Q: What does r2SCAN-L give for Mg2PdAl (P63/mmc) (remark: doubtful: it includes the strain energy of another functional's geometry)?
A: The formation energy is -0.47 eV per atom.

Q: What does MS1 give for Zr<sub>2</sub>MnZn (No. 123)?
A: The formation energy is -0.26 eV per atom.

Q: What does r2SCAN give for Cu<sub>3</sub>AsSe<sub>2</sub>S<sub>2</sub> (No. 35) (superlattice period 1 + 1)?
A: The volume is 19.8 Å³ per atom.

Task: estimate the LDA result for Fe<sub>3</sub>Ni<sub>3</sub>C<sub>2</sub> (No. 150) (superlattice period 1 + 1) (remark: doubtful).
Answer: volume 9.2 Å³ per atom

Q: What does r2SCAN give for Sc<sub>2</sub>TeSe (No. 160)?
A: The density of states within about 0.4 eV of the Fermi level is 0.450 states/eV per atom.

Task: estimate the SevenNet-l3i5 (machine-learned potential) result for Ba2MoWO8 (I-4) (1 + 1 superlattice).
Answer: volume 17.6 Å³ per atom

Task: estimate the PBEsol result for Al<sub>2</sub>Si<sub>2</sub>SbP (No. 7) (superlattice period 2 + 2).
Answer: formation energy -0.13 eV per atom

Task: estimate the HSE06 result for NaLaNiCuAs<sub>2</sub> (No. 156) (superlattice period 1 + 1).
Answer: density of states within about 0.4 eV of the Fermi level 0.320 states/eV per atom and highest zone-centre vibration of the computed cell 228.0 cm⁻¹